With r²SCAN+U, we obtain for RbZrVF7 (Cmcm, no. 63) a Zr quadrupolar coupling constant C_Q (absolute value) of 18.4 MHz, a highest pure quadrupole resonance frequency of zirconium of 5.10 MHz, an EFG V_zz (V) of 2.41 ×10²¹ V/m², an EFG asymmetry parameter η at the V site of 0.83, a V quadrupolar coupling constant C_Q (absolute value) of 3.03 MHz and a highest pure quadrupole resonance frequency of vanadium of 0.600 MHz.
With r2SCAN, we obtain for Sc3InSe (P2_1/m, no. 11) an average Bader volume of Sc of 14.8 Å³, an average Bader volume of In of 35.2 Å³ and an average Bader volume of Se of 31.3 Å³.
Calculations on CuCo2(AsO4)2 (P-1, no. 2) with r²SCAN+U yield an energy above the convex hull of 0.0 meV atom⁻¹ and a crystal density of 4.87 g/cm3.
Calculations on CsKBr2F2 (I4mm, no. 107) with r²SCAN+rVV10 shifted to the HSE06 gap yield a computed excess of the optical onset over the energy gap of 0.93 eV, a direct optical absorption onset E_onset at 10 μm⁻¹ of 4.64 eV, a direct absorption coefficient at 589 nm of 0.00 per μm and an ideal PCE at 0.5 μm absorber thickness (direct transitions only) of 0.2 %.
Calculations on LiMn(SO4)F (P-1) with r²SCAN+U shifted to the HSE06 gap yield a refractive index at 589 nm at 18° to the c axis of 1.58, a n (λ = 589 nm, E at 47° to a) of 1.60 and a refractive index for 589 nm light polarised at an angle of 39° to the b-axis of 1.60.
Calculations on CaIr2Si2 (I4/mmm, no. 139) with r2SCAN yield a Ca 3d partial density of states at the Fermi level per eV per Ca atom of 0.21, an Ir 5d partial density of states at the Fermi level per eV per Ir atom of 0.21 and a Si 3p partial density of states at the Fermi level per eV per Si atom of 0.17.
Calculations on Ag3Hg2Cl8 (C2/m) with r²SCAN+rVV10 yield an enthalpy of formation of -0.69 eV atom⁻¹.
With r²SCAN+rVV10, we obtain for Rb3SnBr7 (Cm, no. 8) an energy above the convex hull of 87 meV atom⁻¹, a cohesive energy of 2.90 eV atom⁻¹, a crystal density of 3.78 g/cm3 and a formation energy per atom including spin-orbit coupling of -1.416 eV atom⁻¹.
With r2SCAN, we obtain for YFe4Si (Cmmm, no. 65) an unscreened plasma frequency of 2.59 eV, a √⟨v_F²⟩ of 2.73 ×10⁵ m/s, a ρ_0 × λ of 21.8 ×10⁻¹⁶ Ω m², an ω_p,min of 1.81 eV, a largest intraband plasma frequency of 3.05 eV and a resistivity–mean free path product along the best axis of 16.2 ×10⁻¹⁶ Ω m².
Calculations on Y2Pt3CuSn4 (P-4m2, no. 115) with r2SCAN yield a N(E_F) of 0.38 per eV per atom.
With r²SCAN+rVV10, we obtain for C16H12CoN2O6 (P2_1/c, no. 14) an enthalpy of formation of -0.33 eV atom⁻¹.
With r2SCAN, we obtain for ZrGaH (Pnma, no. 62) an unscreened intraband plasma energy of 2.95 eV, a minimum unscreened plasma energy over polarizations of 2.52 eV, an energy of the lowest-lying plasmon of 16.63 eV, a solar-weighted absorptance of an optically thick sample of 45 %, a VLT (10 nm film) of 23 % and a spectral width of the indefinite-permittivity range of 0.00 eV.
Calculations on the 155Gd Mössbauer spectrum of SrGd2Al2O7 (I4/mmm) with r2SCAN yield a Gd IS (vs. SmPd3 source) of 0.57 mm/s, a quadrupole coupling eQV_zz at the Gd site of -9.04 mm/s, an EFG V_zz (Gd) of -20.5 ×10²¹ V/m² and an EFG asymmetry parameter η at the Gd site of 0.00.
With r²SCAN+rVV10, we obtain for TiTe4 (P4/mcc, no. 124) (remark: metallic, and in good metals electrons carry most of the heat) a charge-carrier thermal conductivity LσT at 300 K calculated with r²SCAN of 7.6 W m-1 K-1, a Pugh ratio (K/G) of 1.45, a P-wave velocity V_P of 3.21 km s⁻¹, a shear sound velocity of 1.93 km s⁻¹, a mean acoustic wave velocity of 2.13 km s⁻¹, a Debye temperature T_D of 206 K and a minimum phonon thermal conductivity of 0.41 W m-1 K-1.
With r2SCAN, we obtain for Na2HgCdF8 (P-1) a computed bandgap energy of 0.00 eV.
Calculations on Pr3Si2S8I (C2/c, no. 15) with r2SCAN yield an effective electron mass in the b direction of 1.6 m_0, a m_e* along [10−1] of 1.7 m_0 and an effective electron mass at 20° to the [101] direction of 1.9 m_0.
With HSE06, we obtain for CmH2I (R-3m) a computed bandgap energy of 2.51 eV.
With r2SCAN, we obtain for La2MgSn9 (P4/mmm) a real part of the dielectric function at 633 nm of -25 and an imaginary part of the dielectric function at 633 nm of 22.
Calculations on monoclinic Na4P4O12·4H2O with r2SCAN yield a hole effective mass along c of 22 m_0 and a m*_h,b of 23 m_0.
With r²SCAN shifted to the HSE06 gap, we obtain for K3CeAc3O8 (R-3m, no. 166) a n_⊥c (λ = 589 nm) of 1.86 and a refractive index along the c axis at 589 nm of 1.73.
With r²SCAN+rVV10, we obtain for C12H13F3N2O4 (P2_1, no. 4) an avg. Bader charge (C) of 0.49 e, an avg. Bader charge (H) of 0.20 e, an avg. Bader charge (O) of -1.22 e, an avg. Bader charge (N) of -0.78 e and an avg. Bader charge (F) of -0.68 e.
With r2SCAN, we obtain for DyPdAl (Pnma, no. 62) an elastic constant C11 of 144 GPa, an elastic constant C12 of 72.7 GPa, an elastic constant C13 of 86.0 GPa, an elastic constant C22 of 164 GPa, an elastic constant C23 of 88.4 GPa and an elastic constant C33 of 149 GPa.
Calculations on Heusler Pd2ZrSn with HSE06 yield a computed bandgap energy of 0.00 eV.
With r2SCAN, we obtain for Rb3H3As2O8 (P1) an electron band mass of 0.51 m_0.
With r2SCAN, we obtain for Sr2Ru2BP2 (C2/m, no. 12) an interband ε_2 at 0.5 eV of 15, an interband ε_2 at 0.75 eV of 12, an interband ε_2 at 1 eV of 12, an interband ε_2 at 1.25 eV of 13, an interband ε_2 at 1.5 eV of 13 and an interband ε_2 at 2 eV of 11.
Calculations on YHgPb2 (P4/mmm, no. 123) with r2SCAN yield an Y 4d partial density of states at the Fermi level per eV per Y atom of 0.70, a Hg 5d partial density of states at the Fermi level per eV per Hg atom of 0.018, a Pb 6s partial density of states at the Fermi level per eV per Pb atom of 0.054 and a Pb 6p partial density of states at the Fermi level per eV per Pb atom of 0.42.
With r2SCAN, we obtain for Fe4NiRh3 (I4/mmm, no. 139) a volume per atom of 13.0 Å^3/atom.
Calculations on NbWSe5 (P2_1/m, no. 11) with r²SCAN+rVV10 yield a nearest-neighbour Se–Se distance of 2.33 angstrom, a W–Se nearest-neighbor distance of 2.51 angstrom and a Nb–Se nearest-neighbor distance of 2.63 angstrom.
With r2SCAN, we obtain for NH4ScAs2O7 (P2_1/c, no. 14) a N–H nearest-neighbor distance of 1.02 angstrom, an As–O nearest-neighbor distance of 1.64 angstrom and a Sc–O nearest-neighbor distance of 2.03 angstrom.
With r²SCAN+U shifted to the HSE06 gap, we obtain for K2CoSnO4 (I-4, no. 82) a computed excess of the optical onset over the energy gap of 0.51 eV, a direct optical absorption onset E_onset at 10 μm⁻¹ of 4.38 eV, a direct absorption coefficient at 589 nm of 0.00 per μm and an ideal PCE at 0.5 μm absorber thickness (direct transitions only) of 4.4 %.
With r2SCAN, we obtain for Y2CuAl3 (P6_3/mmc, no. 194) an EFG V_zz (Al) of 1.47 ×10²¹ V/m², an EFG asymmetry parameter η at the Al site of 0.08, an Al quadrupolar coupling constant C_Q (absolute value) of 5.20 MHz and a highest pure quadrupole resonance frequency of aluminum of 1.56 MHz.
Calculations on Mg2Au4Zn (C2/m, no. 12) with r2SCAN yield an Au 5d partial density of states at the Fermi level per eV per Au atom of 0.071 and a Zn 3d partial density of states at the Fermi level per eV per Zn atom of 0.005.